Calculated properties

Crystal	Space group	System	lab value	Method	Remark	Result
B1 zirconium nitride	-	-	C11 = 471 GPa (rock salt)	PBE	doubtful	C11 533.7 GPa
Pb₂ZnS₂Se	P-3m1, no. 164	-	-	PET-OMat-S (machine-learned potential)	-	C11 50.81 GPa; C12 68.35 GPa; C13 43.00 GPa; C33 92.96 GPa; C44 18.17 GPa
Be₃MnAu₃Ag	R3, no. 146	-	-	PET-OMat-S (machine-learned potential)	-	C11 132.7 GPa; C12 151.3 GPa; C13 87.31 GPa; C33 191.2 GPa; C44 30.00 GPa; maximum phonon frequency at Γ (simulation cell) 453.8 cm-1
MnHg	P4/mmm	on the lattice of PdHg	-	PBE	-	C11 115.3 GPa; C12 52.58 GPa; C13 78.23 GPa; C33 102.8 GPa; C44 44.88 GPa; ν_VRH 0.348
InAlBN₃	P3m1, no. 156	-	-	r2SCAN	doubtful: the cell is unstable against strain in DFT	C11 -121.3 GPa; C12 533.5 GPa; C13 108.1 GPa; C33 534.8 GPa; C44 53.92 GPa
LaBiAl₂O₆	P-3m1, no. 164	-	-	PBE	doubtful: the cell is unstable against strain in DFT	C11 131.5 GPa; C12 157.1 GPa; C13 135.0 GPa; C33 238.3 GPa; C44 103.0 GPa
Ba₂NbSnSe₆	P4/mmm, no. 123	-	-	SevenNet-l3i5 (machine-learned potential)	-	C11 95.51 GPa; C12 27.07 GPa; C13 25.91 GPa; C33 82.21 GPa; C44 -3.33 GPa
Li₂CuAs	Fm-3m, no. 225	-	-	LDA	doubtful: the cell is unstable against strain in DFT	C11 45.85 GPa; C12 76.37 GPa; C44 74.65 GPa
ZrSiO4	P-421m	-	-	PBE	-	C11 278.1 GPa; C12 145.3 GPa; C13 143.6 GPa; C33 522.1 GPa
Cs₂Cd₃P₂Se	P6/mmm, no. 191	-	-	PET-OMat-S+D3(BJ) (machine-learned potential)	doubtful: the cell is unstable against strain in DFT	C11 17.48 GPa; C12 31.15 GPa; C13 -0.83 GPa; C33 12.48 GPa; C44 -0.16 GPa
Nb	Fm-3m	-	-	PBE	doubtful: the cell is unstable against strain in DFT	C11 -18.61 GPa; C12 255.0 GPa; C44 -60.57 GPa
Ga₂S₂Te	I4/mmm, no. 139	-	-	PET-OMat-S (machine-learned potential)	-	C11 -129.0 GPa; C12 253.5 GPa; C13 53.57 GPa; C33 84.48 GPa; C44 -4.32 GPa
L12 CdPt₃	-	in the MnPt₃ lattice	-	PBE	doubtful	C11 361.7 GPa
Pd₂Ru₂GeSi	P-6m2, no. 187	-	-	MACE-MPA-0 (machine-learned potential)	-	C11 255.7 GPa; C12 327.0 GPa; C13 182.6 GPa; C33 383.9 GPa; C44 60.20 GPa
PbTi₂GeO₆	P4mm, no. 99	-	-	MACE-MPA-0 (machine-learned potential)	doubtful: the cell is unstable against strain in DFT	C11 194.8 GPa; C12 32.62 GPa; C13 39.04 GPa; C33 62.98 GPa; C44 -7.66 GPa
Hg₂SbBr	P3m1, no. 156	-	-	MACE-MPA-0 (machine-learned potential)	-	C11 18.33 GPa; C12 44.39 GPa; C13 27.96 GPa; C33 54.50 GPa; C44 -6.05 GPa
NiPtSe₂	P-3m1, no. 164	-	-	MACE-MPA-0 (machine-learned potential)	-	C11 115.6 GPa; C12 124.6 GPa; C13 87.81 GPa; C33 196.8 GPa; C44 -0.61 GPa
AgTe	F-43m	-	-	PET-MAD-S 1.6 (machine-learned potential)	-	C11 48.51 GPa; C12 50.85 GPa; C44 -0.15 GPa
YIn₂BN₄	I4/mmm, no. 139	-	-	PBE	-	C11 125.8 GPa; C12 50.76 GPa; C13 127.2 GPa; C33 476.6 GPa; C44 -3.95 GPa
InBN2	P3m1	-	-	PET-OMat-S (machine-learned potential)	-	C11 -88.40 GPa; C12 413.5 GPa; C13 101.7 GPa; C33 492.8 GPa; C44 42.72 GPa
In₄P₂AsSb	R3m, no. 160	-	-	PBEsol	doubtful: the cell is unstable against strain in DFT	C11 67.08 GPa; C12 66.39 GPa; C13 32.23 GPa; C33 103.8 GPa; C44 22.77 GPa
LiMgAs	P4/nmm, no. 129	in the LiMgSb lattice	-	PET-OMat-S (machine-learned potential)	-	C11 51.37 GPa; C12 -7.37 GPa; C13 5.40 GPa; C33 39.16 GPa; C44 -9.63 GPa
AuGaSe₂	P-3m1, no. 164	-	-	PET-OMat-S (machine-learned potential)	-	C11 64.50 GPa; C12 81.83 GPa; C13 61.37 GPa; C33 116.0 GPa; C44 -38.57 GPa
Nb3Sn	Pm-3m	-	-	PET-OMat-S (machine-learned potential)	doubtful: the cell is unstable against strain in DFT	C11 139.6 GPa; C12 149.8 GPa; C44 82.84 GPa
CaC2-I	I4/mmm	-	-	PBE	-	C11 96.42 GPa; C12 26.75 GPa; C13 19.07 GPa; C33 227.4 GPa; C44 -1.42 GPa
Nb₂CSi	R-3m, no. 166	-	-	PET-OMAD-S (machine-learned potential)	-	C11 241.0 GPa; C12 127.6 GPa; C13 156.7 GPa; C33 281.3 GPa; C44 -8.37 GPa
zinc selenide	P4₂/mnm, no. 136	-	-	WC	-	C11 53.50 GPa; C12 57.39 GPa; C13 47.42 GPa; C33 109.2 GPa; C44 17.75 GPa
indium	Im-3m, no. 229	-	-	PET-MAD-S 1.6 (machine-learned potential)	-	C11 28.28 GPa; C12 37.74 GPa; C44 3.83 GPa
LiAuAgAl	F-43m, no. 216	-	-	PET-OMat-S (machine-learned potential)	-	C11 68.40 GPa; C12 89.50 GPa; C44 41.85 GPa
SnZnO2	P-6m2	-	-	MACE-MPA-0 (machine-learned potential)	doubtful: the cell is unstable against strain in DFT	C11 108.2 GPa; C12 140.9 GPa; C13 76.85 GPa; C33 107.3 GPa; C44 8.14 GPa
sodium niobate	R3m, no. 160	-	-	r2SCAN	doubtful: the cell is unstable against strain in DFT	C11 248.8 GPa; C12 117.5 GPa; C13 96.75 GPa; C33 222.3 GPa; C44 -5.29 GPa
Ni	Fm-3m	-	C11 = 244 GPa (fcc, single crystal)	PBE	doubtful	C11 281.8 GPa